[DD-r²SCANH] rhombohedral ordered Sc0.5In0.25Al0.25N [No. 166], (0001) in-plane biaxial strain of +1.5%, no out-of-plane cell relaxation: computed band gap = 2.6 eV
[DFT-r2SCAN] AlN [F-43m]: lattice constant a = 4.367 Å, density = 3.269 g/cm³, mean distance to the nearest neighbour = 1.891 Å, mean distance from Al to its 4 nearest neighbours = 1.891 Å [measured: a = 4.38 Å (zincblende); AlN (P63mc): density = 3.25 g/cm³ (ceramic)]
[vdW-DF-cx] zeta′-Au5Sn, under an applied pressure of 20 GPa: computed band gap = 0.0 eV [measured: Au5Sn (R32) at ambient pressure: band gap = 0 eV (a metal, no gap)]
[DFT-r2SCAN] trigonal Ti3Ta3Al2C4 (titanium tantalum aluminum carbide) [No. 164]: lattice constant a = 3.082 Å, lattice constant c = 18.90 Å, density = 8.422 g/cm³, mean distance to the nearest neighbour = 2.264 Å
[DFT (LDA)] hexagonal La3CuSnSe7 (lanthanum copper tin selenide) [No. 173], (0001) in-plane biaxial strain of +2.4%, no out-of-plane cell relaxation: computed band gap = 1.4 eV
[DFT-HSE06] orthorhombic NbMoRuPt intermetallic [No. 47]: density of states within about 0.2 eV of the Fermi level = 0.594 states/eV per atom, mean Fermi velocity = 6.921 10⁵ m/s
[DFT-r2SCAN] tetragonal Pd2PtAl intermetallic [No. 123]: elastic constant C13 = 180.5 GPa, elastic constant C33 = 238.5 GPa, elastic constant C44 = 94.39 GPa, Poisson's ratio (Hill average) = 0.356, longitudinal speed of sound in a polycrystal = 4.784 km/s, transverse speed of sound in a polycrystal = 2.261 km/s
[DFT-PBEsol] orthorhombic Sr2HgF6 (strontium mercury fluoride) [No. 71]: formation energy = -3.1 eV/atom
[DFT-r2SCAN] orthorhombic Si3Se4 [No. 55] (remark: doubtful: it relaxed to a cell whose proportions differ from the given one's by over 8%; without LO-TO splitting): highest zone-center phonon = 385 cm-1
[DFT-r2SCAN] rhombohedral NaFeO3 (sodium iron oxide) [No. 148]: largest spin moment on one atom = 2.407 μB
[GW (G0W0@HSE06)] tetragonal MgPbC4N4S4 [No. 82]: computed smallest direct gap = 4.098 eV
[DFT-PBEsol] orthorhombic Sr2OIBr [No. 46], biaxially strained by -0.75% in the (100) plane: volume = 29 Å³/atom